## tetragonal HfTi4NbN6 (P4mm), Pb-on-Hf substitution (PbHf), 1 in 4
r2SCAN+SOC results
remark: doubtful: it includes the strain energy of another functional's geometry
substitution energy: 6.98 eV

## trigonal Pd6Ge2Sb (P31m), Al-on-Sb substitution (AlSb), 1 in 6
r2SCAN+rVV10 results
remark: doubtful
substitution energy: -1.42 eV

## layered hexagonal MgMoN2, Bi-on-Mg substitution (BiMg), 1 in 8
DFT-r2SCAN results
substitution energy: 8.54 eV

## tetragonal Sr2PdIn2Sn4 (I4/mmm), Ba-on-Sr substitution (BaSr), 1 in 8
PET-OMat-S (machine-learned potential) results
substitution energy: -0.15 eV

## rock-salt NbC (Fm-3m), Ce substituting for Nb, 1 in 16
mBEEF results
remark: doubtful: it includes the strain energy of another functional's geometry
substitution energy: 1.66 eV

## orthorhombic Y2Pd5Cu5 (Pmmm), Cd-on-Pd substitution (CdPd) (next to 4 Cu, 5 Pd and 3 Y), 1 in 10
DFT-r2SCAN results
substitution energy: 0.86 eV

## Ba4In2O (P21/m), C substituting for O, 1 in 4
N12 results
remark: doubtful: it includes the strain energy of another functional's geometry
substitution energy: 7.77 eV

## Pt2Ni2Cu2Al9 (P-3m1), Sn substituting for Al (next to 6 Ni), 1 in 27
r2SCAN+SOC results
remark: doubtful: it includes the strain energy of another functional's geometry
substitution energy: 1.12 eV

## monoclinic K2S2O5 (P21/m), N-on-O substitution (NO) (site 1 of 3), 1 in 20
DFT-HSE06 results
substitution energy: 4.50 eV

## LiNbO3-type MgTiO3 (R3c), Sr substituting for Ti, 1 in 8
LAK results
remark: doubtful: it includes the strain energy of another functional's geometry
substitution energy: 7.43 eV

## tetragonal MgSc2Co (P4/mmm), Zr-on-Sc substitution (ZrSc), 1 in 16
DFT-HSE06 results
remark: doubtful: it includes the strain energy of another functional's geometry
substitution energy: 0.26 eV

## orthorhombic Zr2WMoS8 (Pmm2), P-on-S substitution (PS) (next to 2 Mo and 1 Zr), 1 in 16
PET-MAD-S 1.6 (machine-learned potential) results
remark: doubtful: it includes the strain energy of another functional's geometry
substitution energy: 1.71 eV

## orthorhombic Ga2Al2PAs3 (Fmm2), Te-on-As substitution (TeAs) (site 1 of 2), 1 in 12
DFT-PBEsol results
substitution energy: 0.97 eV

## B-Nb2O5 (C2/c), Zr substituting for Nb, 1 in 8
DFT-PBEsol results
substitution energy: 0.54 eV

## Sr2CdAsSb (Cmc21), Si substituting for Sb, 1 in 6
optB88-vdW results
remark: doubtful: it includes the strain energy of another functional's geometry
substitution energy: 1.92 eV

## monoclinic La2ScAlO6 (P21/c), Sr-on-Sc substitution (SrSc), 1 in 4
PET-OMat-S (machine-learned potential) results
substitution energy: 5.12 eV

## cubic CaSnF6 (Fm-3m), In-on-Sn substitution (InSn), 1 in 4
BEEF-vdW results
remark: doubtful: it includes the strain energy of another functional's geometry
substitution energy: 3.56 eV

## tetragonal Ta2RuNiSn2 (I-42d), Os-on-Ru substitution (OsRu), 1 in 4
DFT (LDA) results
remark: doubtful: it includes the strain energy of another functional's geometry
substitution energy: 0.31 eV

## Mo3Co3Al2 (R32), Sn substituting for Al, 1 in 8
r2SCAN+SOC results
remark: doubtful: it includes the strain energy of another functional's geometry
substitution energy: 1.21 eV

## monoclinic CaMgAsO4F (C2/c), P-on-As substitution (PAs), 1 in 4
DFT-HSE06 results
substitution energy: -3.95 eV

## cubic CuBC4N4 (copper(I) tetracyanoborate) (P-43m), Br-on-Cu substitution (BrCu), 1 in 4
DFT-r2SCAN results
substitution energy: 3.16 eV

## TiTa2Mo (Immm), Zr substituting for Ta, 1 in 18
DFT-HSE06 results
remark: doubtful: it includes the strain energy of another functional's geometry
substitution energy: 0.62 eV

## MgCd4SeTe4 (Cm), As substituting for Te (site 3 of 4), 1 in 12
DFT-r2SCAN results
substitution energy: 1.99 eV

## Hf2ZrTi2S10 (P3m1), In substituting for Ti (site 1 of 2), 1 in 6
MACE-MPA-0 (machine-learned potential) results
remark: doubtful: it includes the strain energy of another functional's geometry
substitution energy: 3.33 eV

## tetragonal SnGe3 (I-42d), Sb-on-Sn substitution (SbSn), 1 in 8
DFT-HSE06 results
substitution energy: 0.70 eV

## Ti3NbGe5Si3 (P2), Cu substituting for Ge (next to 4 Ge, 1 Nb, 5 Si and 4 Ti), 1 in 15
PET-OMAD-S (machine-learned potential) results
substitution energy: 0.87 eV

## monoclinic CSiO4 (P21), Ga-on-C substitution (GaC), 1 in 4
DFT-r2SCAN results
substitution energy: -1.54 eV

## tetragonal Rh3Si (I4/mcm), In-on-Si substitution (InSi), 1 in 8
DFT-r2SCAN results
substitution energy: 2.02 eV

## monoclinic TaNbWCo9 (C2), Ti-on-Nb substitution (TiNb), 1 in 4
PET-OMat-S (machine-learned potential) results
substitution energy: -0.54 eV

## NbS2H, Te-on-S substitution (TeS) in a sheet, 1 in 18
PET-OMat-S (machine-learned potential) results
substitution energy: 0.65 eV

## chalcopyrite CdSnAs2 (I-42d), W substituting for Cd, 1 in 8
DFT-PBEsol results
substitution energy: 2.71 eV

## orthorhombic Cd6STe5 (C222), As-on-Te substitution (AsTe) (site 1 of 3), 1 in 20
DFT-r2SCAN results
remark: doubtful: a missing or small moment may come from starting with too little spin, or none
substitution energy: 1.67 eV